When BaGe$_{2}$Si$_{2}$ in No. 164 is calculated with hybrid DFT (HSE06), the calculated bandgap energy is 0.00 eV.

We ran DFT (r2SCAN) on ZnRhF$_{6}$ in No. 148 (+2.4% biaxial strain in the (0001) plane, other dimensions held) and found that its calculated bandgap energy is 0.38 eV.

When SrCaSb in No. 139 is calculated with hybrid DFT (HSE06), the calculated bandgap energy is 0.62 eV.

We ran hybrid DFT (HSE06) on Mg$_{3}$STe$_{2}$ in No. 164 (+1% biaxial strain in the (10-10) plane) and found that its calculated bandgap energy is 0.99 eV.

When CsAuICl in Cm is calculated with hybrid DFT (HSE06), the calculated bandgap energy is 4.40 eV.

Measurements on unstrained BAs (zincblende, F-43m) find a band gap of 1.82 eV. When cubic BAs (+3.38% shear strain between [110] and [001]) is calculated with WC, the calculated bandgap energy is 0.93 eV.

Experiment gives unstrained CrSi2 (C40, P6222) a band gap of 0.35 eV (single crystal). When CrSi$_{2}$ in No. 70 (+1% biaxial strain in the (001) plane) is calculated with GAM, the calculated bandgap energy is 0.16 eV.

When Ti$_{2}$Cu$_{3}$ in No. 12 is calculated with HSEsol, the calculated bandgap energy is 0.00 eV.